DFT results

clean (0001)-oriented α-Al2O3 surface, surface Al atom (bonded to 3 O, and to I of the adsorbate; 0.4 Å above the adsorbate-free surface's top heavy atom; one of 3 alike) beside reacted HfI4 (split into HfI3 (on Al and O) and I (on Al)), θ = 0.73 nm⁻² by r2SCAN ΔSCF on r2SCAN+rVV10 geometries (remark: its lab check passed, but had no case like this; other products may be lower) → XPS chemical shift of Al 2p3/2 from the substrate component 0.36 eV, Al 2p3/2 core-level shift excluding final-state screening, relative to the same line of the substrate 0.37 eV, core-hole screening contribution to the Al 2p3/2 BE shift relative to the substrate signal -0.01 eV